DFT results

At the HSE06 hybrid DFT level, Tl2HfSe3 [#11] shows a calculated smallest valence-to-conduction band separation at the same k-point of 1.10 eV.

According to r2SCAN meta-GGA, Mn3PtC [#123] (remark: the magnetic order is undecided) has a maximum on-site magnetic moment of 3.39 Bohr magnetons, a μ0M of 0.00 T, a modulus of the electron spin polarization P(EF) of 0.0 % and a ferromagnetic stabilization energy relative to the lowest competing magnetic order of -133 meV per magnetic atom.

According to r2SCAN meta-GGA, ThCr2Si2-type SrCo2Si2 [#139] has a crystal density of 5.26 g/cm^3, an E_coh per atom of 4.57 eV/atom and a density of states at the Fermi energy of 0.316 per eV per atom.

According to r2SCAN+rVV10, Tl2Hg3Se3S [#2] has a crystal density of 8.69 g/cm^3, a formation energy with respect to competing phases of 1 meV per atom and an E_coh per atom of 2.34 eV/atom.

According to r2SCAN meta-GGA, Ba2Cu3O5 [#44] has a formation energy from the elements of -1.57 eV/atom.

According to r2SCAN meta-GGA, NiSi3P4 [I-42m] has a crystal density of 3.20 g/cm^3, a formation energy with respect to competing phases of -14 meV per atom and an E_coh per atom of 4.32 eV/atom.

According to r2SCANh, Sillén-type BaBiO2Br [#63] has a magnetic moment of 0.00 μB/atom.

At the r2SCAN meta-GGA level, Sr7Sb4 [#12] shows a magnetic moment of 0.00 μB/atom.

At the r2SCAN meta-GGA level, Cs2Te [Fm-3m] shows an average volume per atom of 60.0 Å³ per atom.

At the r2SCAN+rVV10 level, TlPb2Te4 [P-3m1] (no spin) shows a formation energy from the elements of -0.33 eV/atom.

According to r2SCAN meta-GGA, NaC4N3 [#59] has a crystal density of 1.40 g/cm^3, a formation energy with respect to competing phases of 325 meV per atom and an E_coh per atom of 5.60 eV/atom.

At the r2SCAN+U level, MgCoFeO4 [#74] shows an average volume per atom of 10.3 Å³ per atom.